DFT results

Formula; Symmetry; System; Functional; Result; expt.
GeSiN2O; Cm; -; SevenNet-0 (machine-learned potential); E_form -1.14 eV atom⁻¹; -
MoO8TaV; Cm; ε_[001] = +1%, uniaxial; GGA-PBEsol; "hole eff. mass (directional harmonic avg.) 2.337 mₑ; strain-induced change in total energy 0.511 meV atom⁻¹; axial stress under uniaxial loading (tensile positive) 1.218 GPa"; -
FePtNi2; Cmmm; -; EAM (force field); atomic volume 11.4 A^3/atom; -
AlB5N6; P-62m; -4.5% uniaxial strain along [1-100]; PET-OMat-S+D3(BJ) (machine-learned potential); atomic volume 9.0 A^3/atom; -
Ge7Ni7PdSi; Pm; (001) plane strained biaxially by -1.6%; SevenNet-l3i5 (machine-learned potential); "strain-induced change in total energy 2.809 meV atom⁻¹; mean biaxial stress (tension positive) -2.036 GPa"; -
GeSi9; R3m; -2.25% biaxial strain in the (0001) plane, other dimensions held; GGA-PBE; calculated min. direct gap 1.633 eV; -
Cd2AlIn3O8; R-3m; -; GGA-PBE; effective mass of electrons 0.18 mₑ; -
cubic SrTiO3; Pm-3m; -; GW (G0W0@PBE); calculated energy gap 3.31 eV; band gap = 3.3 eV (cubic perovskite, indirect, approximate)